DFT results

formula & symmetry & functional & energy of formation [eV per atom] \\
\hline
Ga$_{4}$NP$_{3}$ & Pm$\bar{3}$m & r2SCAN+SOC & 0.21 \\